Simulation summary

Task: estimate the PBEsol ΔSCF on r²SCAN+rVV10 geometries result for a surface Co atom (bonded to 9 Co, and to W of the adsorbate; 0.1 Å below the adsorbate-free surface's top heavy atom) beside intact adsorbed WCl5 on bare (0001)-oriented cobalt surface (surface coverage 1.19 nm⁻²) (remark: its lab check passed, but had no case like this; its calibration, in a metal, may not carry over; about the mean of a spin-split line).
Answer: core-level Co 2p3/2 binding energy (from the Fermi level, calibrated to one measured line) 778.35 eV